| Formula | Symmetry | Theory | Remark | Result |
|---|---|---|---|---|
| M-type HoTaO4 | - | DFT-r2SCAN | - | 46 component of the elastic stiffness tensor in Voigt notation -6.2 GPa |
| ZrGeTe3 | Pnma | r²SCAN+rVV10 | - | splitting of the top two valence bands 0.00 eV |
| Cs2HgBr4 | P21/c | r²SCAN+rVV10 | - | first-neighbor distance r(Hg–Br) 2.60 Å; first-neighbor distance r(Cs–Br) 3.55 Å |
| Nb2MnRh3 intermetallic | Cmmm | DFT-r2SCAN | - | real dielectric function ε1(633 nm) 7.0; optical dielectric constant (imaginary part, 633 nm) 36 |
| Ag8Au3 intermetallic | C2/m | DFT-r2SCAN | - | product of resistivity and electron mean free path along the least favourable axis 11.0 ×10⁻¹⁶ Ω m² |
| Y6InSe5 | C2/m | r²SCAN+rVV10 | - | unscreened intraband plasma energy 4.00 eV; minimum unscreened plasma energy over polarizations 3.82 eV; energy of the lowest plasmon mode 12.07 eV; solar absorptance of an opaque sample 53 %; luminous transmittance of a 10 nm thick film 44 %; spectral width of the indefinite-permittivity range 0.00 eV |
| CsSnVBr6 (cesium tin vanadium bromide) | P312 | r²SCAN+U+rVV10 shifted to the HSE06 gap | - | calculated offset of the absorption onset above the band gap 0.16 eV; direct absorption onset at α = 10 μm⁻¹ 1.23 eV; coefficient of direct absorption for 589 nm light 0.00 per μm; η_max of an ideal 0.5 μm thick solar cell (direct transitions only) 14.1 % |
| YTiSb (yttrium titanium antimonide) | I4/mmm | DFT-r2SCAN | - | electron occupation of the 5p subshell per antimony atom 3.9; occupied Sb 5p band centre relative to EF -3.29 eV |
| LiZn2F5 (lithium zinc fluoride) | Cmcm | DFT-r2SCAN | - | electron effective mass me* along the a direction 0.52 m_0; electron effective mass along c 0.55 m_0; electron effective mass along the b axis 0.58 m_0 |
| V3O5F | Pm | r²SCAN+U | - | average Bader volume of V 7.2 Å3; average Bader volume of O 11.8 Å3; average Bader volume of F 11.0 Å3 |
| CaFe2P2 (calcium iron phosphide) | I4/mmm | DFT-r2SCAN | - | electric field gradient (EFG) Vzz at phosphorus nuclei 1.54 ×10²¹ V/m²; asymmetry parameter η of the P EFG tensor 0.82 |
| Ag9ZnIn2 | P4/mmm | DFT-r2SCAN | metallic, and in good metals electrons carry most of the heat | electronic heat conductivity λe at 300 K by the Wiedemann–Franz–Lorenz law 110 W/m-K; B/G ratio 4.03; longitudinal wave velocity 3.59 km/s; transverse speed of sound 1.55 km/s; Debye-averaged speed of sound 1.75 km/s; TD 200 K; κph,min 0.55 W/m-K |